Computed values

r²SCAN+rVV10 gives the (001) surface plane of monoclinic HfSe₂I₂ (space group C2/m, no. 12) a specific surface energy of 0.11 J m-2.

r²SCAN+rVV10 predicts that the (10-12) surface plane of trigonal MgGe₂Te₂ (space group P-3m1, no. 164) has a specific surface energy of 0.54 J m-2.

r²SCAN+rVV10 gives the (15-1) surface of Cs2AgH2I2F3 (space group C2) a specific surface energy of 0.20 J m-2.

r2SCAN meta-GGA gives the (110) surface plane of cubic Mo₃Al₂C (space group P4₁32, no. 213) a specific surface energy of 2.23 J m-2.